DFT-r2SCAN gives Ce6Mg23Sn (space group Fm-3m) a permittivity at 633 nm (ε1) of -6.0 and a permittivity at 633 nm (ε2) of 18. r2SCAN+rVV10 predicts that GaLa4Te2Se (space group No. 10) has a permittivity at 633 nm (ε1) of 2.0 and a permittivity at 633 nm (ε2) of 7.0. DFT-r2SCAN predicts that Ga5Zn2Ag2 (space group No. 2) has a permittivity at 633 nm (ε1) of -21 and a permittivity at 633 nm (ε2) of 35. DFT-r2SCAN predicts that Cu2Si (space group No. 141) has a permittivity at 633 nm (ε1) of -14 and a permittivity at 633 nm (ε2) of 19. DFT-r2SCAN gives RhRuCoV (space group No. 47) a permittivity at 633 nm (ε1) of -11 and a permittivity at 633 nm (ε2) of 52. DFT-r2SCAN predicts that Ho5Si3C (space group No. 193) has a permittivity at 633 nm (ε1) of 6.8 and a permittivity at 633 nm (ε2) of 13. r2SCAN+rVV10 predicts that La6AsP3Se2 (space group No. 12) has a permittivity at 633 nm (ε1) of 8.1 and a permittivity at 633 nm (ε2) of 3.4. DFT-r2SCAN predicts that PtGdP (space group No. 187) has a permittivity at 633 nm (ε1) of 5.5 and a permittivity at 633 nm (ε2) of 17. DFT-r2SCAN gives RhCoAs (space group No. 216) a permittivity at 633 nm (ε1) of -7.1 and a permittivity at 633 nm (ε2) of 24. DFT-r2SCAN predicts that AlPt6Pd (space group No. 123) has a permittivity at 633 nm (ε1) of -14 and a permittivity at 633 nm (ε2) of 21. DFT-r2SCAN gives Ru5Ta2Si (space group No. 55) a permittivity at 633 nm (ε1) of 15 and a permittivity at 633 nm (ε2) of 21. DFT-r2SCAN gives Hf5P6 (space group C2/m) a permittivity at 633 nm (ε1) of 4.2 and a permittivity at 633 nm (ε2) of 11.